With r2SCAN, we obtain for an In atom (bonded to 6 O; 2.60 Å from the defect) at an O vacancy (charge +2; the missing O was bonded to 4 In; nearest metals In at 2.2 Å, In at 2.4 Å, In at 2.6 Å, Ga at 2.7 Å and In at 2.8 Å) in amorphous indium gallium zinc oxide with an atomic ratio of In:Ga:Zn = 2:3:1 (remark: such values missed their lab check, which had only other elements; a learned potential made the glass) a quadrupole coupling C_Q of ¹¹⁵In of 135 MHz and a field-gradient asymmetry η of 0.33.
With r2SCAN-D4/SMD//B3LYP-D4, we obtain for H3PO4-promoted aqueous Ge-Ge hydrolysis in germanium modeled as the GeH(GeH3)(OH)-GeH3 cluster (with 3 extra water molecules treated explicitly, 1 mol L⁻¹ etchant, direct pathway involving no adduct) (remark: this method missed its lab check; in ωB97M-V/SMD it lies below a neighboring minimum, so is no barrier from that side) a Gibbs energy of the second transition state relative to the separated reactants (H transfer, 25 °C) of 126.4 kJ/mol.
Calculations on the Ta-H pair (Ta_{Hf}–H_{i}) in m-HfO2 (charge -1, spin 1/2, about C1 symmetry, nucleus: O with 2 Hf at 2.02 to 2.12 Å and 1 Ta at 2.07 Å, 2.07 Å from the atom with the most spin) with PBEsol on HSE06 geometries yield an isotropic ¹⁷O hyperfine coupling a of 5.38 MHz, an axial ¹⁷O hyperfine coupling b (A∥ = a + 2b) of -2.27 MHz, a quadrupole coupling eQVzz/h of ¹⁷O of -1.19 MHz and a net spin on the atom (in its Voronoi cell) of 0.038 electrons.
Calculations on monoclinic P21/c ZrO2 (ε_xx = ε_yy = +1% referred to the polar phase's (101) plane, this phase's own lowest-energy orientation) with HSE06 on r2SCAN+rVV10 geometries (remark: not checked against measurements) yield a computed band gap of 5.6 eV.
With HSE06-D3(BJ) on r2SCAN+rVV10 geometries, we obtain for a 6-layer stack of WS2 in AbA BcB AbA BcB CaC BcB stacking (sites lettered from the bottom, anions in capitals) (remark: not checked against measurements) an electrostatic potential step (vacuum above minus below) of -49.7 mV and an out-of-plane 2D polarization (positive upward) of -0.440 pC/m.
With r2SCAN+rVV10, we obtain for a single Bi adatom on clean TiC(100) (remark: this method missed its lab check on metal adatoms) an adsorption energy from the free atom (negative if bound) of -2.273 eV.
Calculations on the etch step (*O)Si(OH)3 + H2O(g) + H2O(g) → *OH + H2O(g) + Si(OH)4(g) (H2O breaking the last Si-O back bond, with a second H2O as the proton's relay; once the site has reacted with 2 H2O) on α-quartz SiO2(10-10) with 7.6 vicinal silanols per nm² (1.31 nm² surface cell) with HSE06-D3(BJ)//r2SCAN+rVV10 with a CCSD(T) cluster correction (remark: not checked against measurements) yield a co-adsorption energy of both molecules before reaction (negative if bound) of -1.25 eV.
With r2SCAN on HSE06 geometries, we obtain for the Be-Ge pair (BeGa–GeGa) in monoclinic Ga2O3 (charge +1, spin 1/2, on the Ga site with 4 O at a mean 1.84 Å and the Ga site with 4 O at a mean 1.84 Å, about C1 symmetry, nucleus: Ga with 6 O at 1.91 to 2.12 Å, 2.12 Å from the atom with the most spin) a quadrupole coupling eQVzz/h of ⁶⁹Ga of 21.7 MHz and a net spin on the atom (in its Voronoi cell) of -0.007 electrons.
With r2SCAN, we obtain for Mg on the Si site paired with vanadium on the Si site in 4H-SiC (space group P6_3mc) (4H, q = -1, Si site with 4 C at 1.88–1.89 Å and Si site with 4 C at 1.89–1.90 Å) a Bader charge of Si (mean over 2 atoms 3.5 Å from the defect's centre) of 2.75 e, a Bader charge of Si (mean over 5 atoms 4.1 Å from the defect's centre) of 2.74 e and a Bader charge of Si (one atom 4.4 Å from the defect's centre) of 2.73 e.
Calculations on the CsCl-type NiAl Σ3 (111)[1-10] symmetric tilt boundary with Ag replacing Ni (solute coverage of 7.04 nm⁻²) with LAK + Landauer transport (remark: the same calculation in r2SCAN missed its lab check on pure metals' clean boundaries; may not be converged) yield a specific resistance added to the clean boundary's of 0.607 fΩ m², a specific resistance of 1.32 fΩ m², a mean electron reflection probability of 58.8 % and a Landauer conductance per area of 0.4440 ×10¹⁵ S/m².
Calculations on SiH2I2(ads) → SiH2I(ads) + I(ads) on CoSi2(110) with mixed Co/Si termination with harmonic transition-state theory on optB88-vdW//rev-vdW-DF2 (remark: the same calculation in rev-vdW-DF2 missed its lab check on barriers; it probably has a faster way to split) yield a log10 of the forward rate constant in s⁻¹ (200 °C) of 9.6, a log10 of the forward rate constant in s⁻¹ (300 °C) of 10.2, a log10 of the forward rate constant in s⁻¹ (400 °C) of 10.5, a log10 of the backward rate constant in s⁻¹ (300 °C, per site at unit coverages) of 0.9 and a log10 of the reaction probability per collision from the gas (300 °C) of 0.0.
With LAK on r2SCAN geometries, we obtain for an In atom (bonded to 5 O; 3.10 Å from the defect) at interstitial H (charge -1; as a hydroxyl; nearest metals Zn at 2.4 Å, In at 2.7 Å, In at 3.1 Å, Ga at 3.1 Å and Ga at 3.2 Å) in amorphous indium gallium zinc oxide with an atomic ratio of In:Ga:Zn = 4:1:1 (remark: such values missed their lab check, which had only other elements; a learned potential made the glass; it may ionize in a larger cell; metals trap two of the electrons, and in HSE06 such forms are almost never as stable as charge +1; includes a lasting rearrangement of the glass) a quadrupole coupling C_Q of ¹¹⁵In of -85 MHz.
Calculations on an O atom (neighbours Ga at 1.79 Å (which has 4 O), In at 2.00 Å (4 O); 2.5 Å from the defect) at an O vacancy (charge +2; the missing O was bonded to 4 Ga; nearest metals Ga at 2.2 Å, Ga at 2.3 Å, Ga at 3.1 Å, Ga at 3.1 Å and Ga at 3.1 Å) in a-InGaO (In:Ga = 1:5) with r2SCAN (remark: not checked against measurements; a learned potential made the glass; includes a lasting rearrangement of the glass; without the cell's charged background, about 0.2 eV higher per unit of positive charge; with the core hole its sign may differ) yield an initial-state O 1s binding-energy shift (relative to its element's mean in the defect-free film) of -0.78 eV and an initial-state O 1s binding-energy shift (relative to the same atom without the defect) of -1.10 eV.
With harmonic transition-state theory on RPBE//rev-vdW-DF2, we obtain for the reaction CCHCHCCO* → CCHCHC* + CO* on Pt(111) a log10 of the forward rate constant in s⁻¹ (200 °C) of 3.4, a log10 of the forward rate constant in s⁻¹ (300 °C) of 5.1, a log10 of the forward rate constant in s⁻¹ (400 °C) of 6.3 and a log10 of the backward rate constant in s⁻¹ (300 °C, per site at unit coverages) of 0.1.
Calculations on the H-decorated V_O near the interface between amorphous HfO2 and monolayer WS2 (1.1 Å deep in a-HfO2, measured from interface 1) with r2SCAN+rVV10 (remark: one site in one model; the defect moves or rebonds away from this site; a lower structure may be missing; the passivant doesn't stay bonded at the defect; includes a wider rearrangement of the stack; not checked against measurements) yield a binding energy (positive if bound) relative to interstitial H 5.6 Å into the amorphous HfO2 (Fermi level at the VBM of monolayer WS2) of -0.27 eV and a binding energy (positive if bound) relative to interstitial H 5.6 Å into the amorphous HfO2 (Fermi level at mid-gap of monolayer WS2) of -0.27 eV.
With HSE06 on r2SCAN geometries, we obtain for Zn2SnO4 (P4122) with Ta on 6.25% of the Zn sites (1.5×10²¹ cm⁻³) (periodic array of neutral dopants, site beside 6 O, at the undoped r2SCAN lattice, site symmetry 1, no spin-orbit coupling) (remark: not checked against measurements) a computed mean energy of the third-lowest majority-spin impurity band in the gap (above the valence band edge) of 3.66 eV, a computed bottom of the third-lowest majority-spin impurity band in the gap (above the valence band edge) of 3.64 eV, a computed top of the third-lowest majority-spin impurity band in the gap (above the valence band edge) of 3.67 eV, a filling of the third-lowest majority-spin impurity band in the gap of 100 %, a share on Ta of the third-lowest majority-spin impurity band in the gap of 74 % and a share on Ta's neighbors of the third-lowest majority-spin impurity band in the gap of 14 %.
With r2SCAN+rVV10, we obtain for the reaction Al-N + CH3OH → Al-OCH3 + H-N of one molecule with one Al-N bond in non-crystalline AlN (at one 1.9 Å bond picked for a low transition state, with the attacked Al bonded to 4 N, and the leaving N to 5 Al at angles of 85°, 96°, 104° and 133° to the bond, with the molecule beside it, before it reacts) (remark: a learned potential made the glass; other bonds change too) a distance from the attacked Al to the leaving N of 2.02 Å, a distance from the attacked Al to the molecule's O of 2.46 Å, a distance from the molecule's O to the transferred H of 1.08 Å and a distance from the leaving N to the transferred H of 1.43 Å.
With r2SCAN+rVV10//rev-vdW-DF2, we obtain for the surface reaction H2O(ads) + F(ads) → HF(ads) + OH(ads) on Ir(211) bearing 12.8 preadsorbed F per nm² (surface cell area 1.09 nm²) (remark: the same calculation in rev-vdW-DF2 missed its lab check on clean surfaces' barriers; the layer rearranges into a higher form than its reference, and a lower one may exist) an activation barrier from the separately adsorbed reactants of 0.20 eV.
With r2SCAN+rVV10//rev-vdW-DF2, we obtain for the reaction TiCp2* + H* → Ti(Cp)* + CpH* on Si/Ti-terminated Ti5Si3(0001) (remark: the same calculation in rev-vdW-DF2 missed its lab check; run without spin, with rev-vdW-DF2's change with spin added; the program warned about an electronic state; the saddle is only one stage's, and another may be higher; a much lower path may exist; DFT didn't follow the whole path) an activation barrier from the separately adsorbed reactants of 2.26 eV.
Calculations on an O atom (neighbours Zn at 1.86 Å (which has 4 O), Zn at 1.95 Å (4 O), Zn at 1.99 Å (4 O), In at 2.45 Å (4 O); 3.61 Å from the defect) at an O vacancy with one H 2.1 Å away (charge -1; as H on metal; the missing O was bonded to 3 In; the metals nearest to the vacant site are In at 1.8 Å, In at 2.1 Å, In at 2.5 Å, In at 3.7 Å and In at 3.7 Å) in amorphous indium gallium zinc oxide with an atomic ratio of In:Ga:Zn = 3:1:2 with LAK ΔSCF on r2SCAN geometries (remark: not checked against measurements; a learned potential made the glass; the structure isn't a minimum in HSE06; it may ionize in a larger cell; metals trap two of the electrons, and in HSE06 such forms are almost never as stable as charge +1; without the cell's charged background, about 0.2 eV higher per unit of positive charge) yield a core-level O 1s binding-energy shift (relative to its element's mean in the defect-free film) of -0.46 eV.
Calculations on the band of the bend of NH bonded to two Si (mixed with the torsion of OH bonded to Si; the lower in wavenumber of 2 such; one mode per cell) at the reacting site before the step O-H* + SiMe3(NMe2) → O-SiMe3* + HNMe2 on (0001) face of beta-Si3N4 carrying 6.0 OH sites and 6.0 NH sites per nm² (cell area 1.5 nm²) with PBEsol (remark: not checked against measurements; rough, from few k-points) yield an infrared intensity (per cell, summed over both in-plane directions) of 38 km/mol.
With LAK on r2SCAN geometries, we obtain for an O atom (bonded to 2 In and 2 Zn; 3.53 Å from the defect) at an O vacancy with one H 3.6 Å away (charge -1; as H on metal; the missing O was bonded to 1 In and 3 Zn; the metals nearest to the vacant site are In at 2.0 Å, Zn at 2.1 Å, In at 2.4 Å, In at 2.6 Å and Zn at 3.1 Å) in a-InZnO (In:Zn = 1:1) (remark: such values missed their lab check; a learned potential made the glass; it may ionize in a larger cell; metals trap two of the electrons, and in HSE06 such forms are almost never as stable as charge +1) a quadrupole coupling C_Q of ¹⁷O of 2.05 MHz.
Calculations on a C atom (bonded to 3 H and Si; one of 2 alike) of intact adsorbed SiMe2(NMe2)2 on surface-hydroxylated anatase TiO2(001) (4.7 OH_t/nm²) (adsorbate coverage of 0.78 per nm²) with PBEsol ΔSCF on r2SCAN+rVV10 geometries (remark: its lab check passed, but had no case like this; the real surface's full reconstruction is left out; at best metastable, as a reacted form is lower) yield a core-level C 1s binding energy (from the vacuum level of the adsorbate-free surface, calibrated to one measured line) of 289.21 eV.
Calculations on the ligand transfer F* + SiHCl(CH3)2 → Cl* + SiHF(CH3)2, which hands Cl to a top Ga atom (originally bonded to 6 F) on GaF3(01-12) at its sixfold site (2.01 nm² cell) with transition-state theory on rev-vdW-DF2//r2SCAN+rVV10 (remark: r2SCAN+rVV10 missed its lab check on barriers; a lower path may exist) yield a log10 of the rate of crossing the barrier in s⁻¹ (from the gas at 1 Torr, per free site, 150 °C) of 1.3, a log10 of the rate of crossing the barrier in s⁻¹ (from the gas at 1 Torr, per free site, 250 °C) of 1.1, a log10 of the rate of crossing the barrier in s⁻¹ (from the gas at 1 Torr, per free site, 350 °C) of 1.0, a log10 of the rate constant of crossing the barrier in s⁻¹ (from the adsorbed state, 150 °C) of 2.3, a log10 of the rate constant of crossing the barrier in s⁻¹ (from the adsorbed state, 250 °C) of 4.3 and a log10 of the rate constant of crossing the barrier in s⁻¹ (from the adsorbed state, 350 °C) of 5.6.